DFT results

Ba4Se3S (Cmmm) by r2SCAN+rVV10 → ∂E$_g$/∂p -37.2 meV/GPa, calculated volume deformation potential of the band gap a$_V$ 1.56 eV, calculated logarithmic volume derivative of the minimum direct bandgap 1.56 eV, inverse volume compressibility 42.0 GPa
BaSnF6 (R-3m) by r²SCAN → ∂E$_g$/∂p 39.0 meV/GPa, calculated volume deformation potential of the band gap a$_V$ -2.21 eV, calculated logarithmic volume derivative of the minimum direct bandgap -2.21 eV, inverse volume compressibility 56.5 GPa
CuMnV4O12 (C2) by r2SCAN+U → ∂E$_g$/∂p -9.3 meV/GPa, calculated volume deformation potential of the band gap a$_V$ 0.58 eV, calculated logarithmic volume derivative of the minimum direct bandgap 1.66 eV, d ln M/d ln V -0.05, inverse volume compressibility 62.3 GPa
CdMnBr$_4$ (R-3m, rhombohedral) by r2SCAN+U+rVV10 → ∂E$_g$/∂p 30.2 meV/GPa, calculated volume deformation potential of the band gap a$_V$ -0.59 eV, calculated logarithmic volume derivative of the minimum direct bandgap -0.59 eV, d ln M/d ln V 0.00, inverse volume compressibility 19.6 GPa
Ra$_2$NH (P-3m1, trigonal) by r2SCAN+rVV10 → ∂E$_g$/∂p 18.0 meV/GPa, calculated volume deformation potential of the band gap a$_V$ -0.56 eV, calculated logarithmic volume derivative of the minimum direct bandgap -0.04 eV, inverse volume compressibility 31.1 GPa
KCoCrSe$_3$ (P2$_1$/m, monoclinic) by r²SCAN → ∂E$_g$/∂p -40.4 meV/GPa, calculated volume deformation potential of the band gap a$_V$ 1.15 eV, calculated logarithmic volume derivative of the minimum direct bandgap 1.29 eV, d ln M/d ln V 0.28, inverse volume compressibility 28.4 GPa
SrGeN2 (I-42d) by r²SCAN → ∂E$_g$/∂p 43.5 meV/GPa, calculated volume deformation potential of the band gap a$_V$ -4.85 eV, calculated logarithmic volume derivative of the minimum direct bandgap -4.85 eV, inverse volume compressibility 111 GPa
CaMn$_2$O$_6$ (C2/m, monoclinic) by r2SCAN+U → ∂E$_g$/∂p -15.2 meV/GPa, calculated volume deformation potential of the band gap a$_V$ 1.70 eV, calculated logarithmic volume derivative of the minimum direct bandgap 1.77 eV, d ln M/d ln V 0.49, inverse volume compressibility 112 GPa
nickel(II) sulfate (Pmn2$_1$, orthorhombic) by r2SCAN+U → ∂E$_g$/∂p 27.1 meV/GPa, calculated volume deformation potential of the band gap a$_V$ -2.57 eV, calculated logarithmic volume derivative of the minimum direct bandgap -3.06 eV, d ln M/d ln V 0.02, inverse volume compressibility 94.9 GPa
BaTb2NiO5 (Immm) by r2SCAN+U (remark: 4f levels left out; 4f moments left out) → ∂E$_g$/∂p -29.6 meV/GPa, calculated volume deformation potential of the band gap a$_V$ 4.30 eV, calculated logarithmic volume derivative of the minimum direct bandgap 3.38 eV, d ln M/d ln V 0.04, inverse volume compressibility 145 GPa
strontium selenate (P2$_1$/c, monoclinic) by r²SCAN → ∂E$_g$/∂p 41.0 meV/GPa, calculated volume deformation potential of the band gap a$_V$ -2.47 eV, calculated logarithmic volume derivative of the minimum direct bandgap -2.88 eV, inverse volume compressibility 60.4 GPa
CsLuS$_2$ (R-3m, rhombohedral) by r2SCAN+rVV10 → ∂E$_g$/∂p -50.8 meV/GPa, calculated volume deformation potential of the band gap a$_V$ 2.54 eV, calculated logarithmic volume derivative of the minimum direct bandgap 1.64 eV, inverse volume compressibility 49.9 GPa